DFT results

Formula  Symmetry  Case  Method  Remark  Result
reaction Si2H6* → 2 SiH3* on Si-terminated IrSi(011) (axes b < a < c) precovered with 7.6 Si per nm²  -  periodic surface cell of 1.57 square nanometres  harmonic transition-state theory on r²SCAN+rVV10//rev-vdW-DF2  the same calculation in rev-vdW-DF2 missed its lab check on clean surfaces' barriers  log10 k_fwd (s⁻¹) at 200 °C 4.7; log10 k_fwd (s⁻¹) at 300 °C 5.9; log10 k_fwd (s⁻¹) at 400 °C 6.7; log10 of the backward rate constant in site⁻¹ s⁻¹ at 300 °C and unit coverages -5.0; log10 of the reactive uptake coefficient per gas-surface collision at T = 300 °C -5.8
titania (TiO2)  P42/mnm, no. 136  rutile type, shear system (110)[001], other stress components held at zero  DFT (r2SCAN)  past the first instability in r2SCAN; on a coarse k-mesh that may miss the band edges  Eg at the highest stress reached with r2SCAN 1.85 eV
hexagonal La2O3  P-3m1  Al on La's site next to a vacancy of O, charge +2, at a 6-fold site of O, 4-fold site of O and a 4-fold site of O, C1 symmetry, local vibrational mode: the highest of 4  RPBE at r²SCAN's lattice  its lab check passed, but had no case like this  ν_harm 642 cm-1
a free-standing (010) film of 6 cation layers cut from polar orthorhombic (Pmn21) HfO2  -  indexed on a 3.4 × 5.1 × 3.8 Å cell, with 2 H2O taken up on each face per 26 Å² cell  r²SCAN+rVV10  not checked against measurements  energy with respect to the bulk monoclinic (P21/c) phase and isolated H2O at 0 K 124.9 meV per cation; E_rel of the parent crystal (reference: bulk monoclinic P21/c) 109.9 meV per cation
cubic aluminium arsenide  -  Mo incorporated on the Al sublattice  hybrid DFT (HSE06)  -  most positive thermodynamically stable charge state 1 e
fragmentation of surface-bound CH3C(CH2)N into CH3CN and CH2 adsorbates on Si-terminated CoSi2(111) after preadsorption of 5.4 × 10¹⁴ N atoms/cm²  -  periodic surface cell of 1.12 square nanometres  r²SCAN+rVV10//rev-vdW-DF2  the same calculation in rev-vdW-DF2 missed its lab check on clean surfaces' barriers; the layer has a lower arrangement that the search missed; the barrier may be too high, as the path starts above the reactants' lowest state; the surface itself rearranges; may include a further rebuilding of the surface; the layer is metastable  change in transition-state energy from the clean surface, with both energies relative to the gas 0.27 eV
near-interface Hf-O bond in amorphous HfO2 on 1L WS2  -  2.2 Å into the amorphous HfO2 from interface 1, total charge 0, reaction: Hf-O + HF → Hf-F + H-O  HSE06+D3(BJ)  one path at one site in one model; not checked against measurements  final-state energy relative to the isolated neutral site and gas-phase HF -1.05 eV
zinc-blende ZnS  F-43m  vacancy of Zn, net spin 1 μB at charge +1 and 0 μB at charge 0  hybrid DFT (HSE06)  -  trap level Et − Ev (+1/0) 0.16 eV; trap depth Ec − Et (+1/0) 3.22 eV
zinc blende indium(III) arsenide  F-43m, no. 216  La incorporated on the In sublattice, neutral defects at 1e20 cm⁻³  PBEsol (partly with r²SCAN force constants) + T-matrix and Boltzmann transport  the same calculation in r2SCAN missed its lab check; from a small supercell, whose images affect the defect strongly; the host's gap nearly or wholly closes in this functional  lattice thermal conductivity (LTC) at T = 200 K 11.7 W/(m·K); lattice thermal conductivity (LTC) at T = 400 K 6.71 W/(m·K); lattice thermal conductivity (LTC) at T = 600 K 4.67 W/(m·K)
amorphous indium gallium zinc oxide with an atomic ratio of In:Ga:Zn = 1:2:1  -  O atom (neighbours Ga at 1.81 Å (which has 4 O), Zn at 1.83 Å (3 O), Zn at 1.96 Å (4 O); 2.87 Å from the defect) at an O vacancy (charge +2; the missing O was bonded to 1 In, 1 Ga and 1 Zn; nearest metals Zn at 2.4 Å, Ga at 2.8 Å, In at 2.9 Å, Ga at 3.1 Å and Ga at 3.2 Å)  LAK ΔSCF on r²SCAN geometries  not checked against measurements; a learned potential made the glass; without the cell's charged background, about 0.2 eV higher per unit of positive charge  ΔBE(O 1s) relative to the O mean in the defect-free film 0.46 eV
fluorinated beta-Ga2O3(010), 11.6 F/nm²  -  ligand transfer F* + SiBr(CH3)3 → Br* + SiF(CH3)3, which hands Br to a top Ga atom (originally bonded to 3 F and 2 O), in-plane supercell area: 1.37 nm2  r²SCAN+rVV10  the surface is metastable, as it has a lower form  Bader charge on the reacting F atom in the transition state -0.81 e; Bader charge on the reacting Si atom in the transition state 2.87 e; Bader charge on the reacting Br atom in the transition state -0.49 e
F-decorated O vacancy near the interface of amorphous HfO2 on amorphous SiO2 (interface model 2)  -  depth in a-HfO2 = 0.3 Å, relative to interface 1  hybrid DFT (HSE06)  one site in one model; shallow levels aren't counted  stable charge state across the a-HfO2 band gap 1 e